With r²SCAN+rVV10, we obtain for hexagonal RbSbZn (P6₃/mmc) a computed smallest direct band-gap energy Eg,dir of 0.94 eV.
In experiments on CuFePt2 (P4/mmm), the density is 15.6 g/cm³ (tulameenite, calculated from lattice constants, X-ray cell). With DFT-r2SCAN, we obtain for tulameenite (CuFePt₂) a crystallographic density Dx of 15.46 g/cm^3, a cohesive energy (E_coh) of 5.29 eV per atom and a total density of states (TDOS) at EF of 0.29 per eV per atom.
With DFT-PBE, we obtain for orthorhombic B₂Be₂Ni (Pnnm) a total magnetic moment per atom of 0.0 μB/atom.
With r²SCAN+rVV10, we obtain for Ni2Se3S (R-3) (no spin) a G-modulus of 38.1 GPa and a Young's modulus of 102 GPa.
With r²SCAN+rVV10, we obtain for monoclinic Al₂As₃PSr₃ (C2) a crystallographic density Dx of 4.04 g/cm^3, an E_hull (compound itself excluded from the hull) of -7 meV atom⁻¹ and a cohesive energy (E_coh) of 4.08 eV per atom.
With r²SCAN+U, we obtain for triclinic Fe₅Li₂O₈ (P1) a total magnetic moment per atom of 0.3 μB/atom.
Calculations on ScCrF5 (C2/c) with r²SCAN+rVV10 yield a computed bandgap of 2.2 eV.
Calculations on cubic GeO₅Sr₃ (P-43m) with DFT-HSE06 yield a total magnetic moment per atom of 0.0 μB/atom.
Calculations on orthorhombic FeH₆Mg₃ (Cmcm) with DFT-HSE06 yield a computed smallest direct band-gap energy Eg,dir of 2.60 eV.
Measurements on Pb2O(SO4) (C2/m) find a formation enthalpy of -1182 kJ/mol, or -1.5313 eV/atom (298 K). With DFT-PBE, we obtain for Pb2O(SO4) (C2/m) a formation enthalpy of -1.4 eV per atom.
Calculations on hexagonal K₃P (P6₃/mmc) with DD-r²SCANH yield an offset of the lowest direct gap above the band gap computed with DD-r²SCANH of 0.07 eV.
With r²SCAN+rVV10, we obtain for rhombohedral KS₂Sb (R-3m) a mean atomic volume of 26 A^3/atom.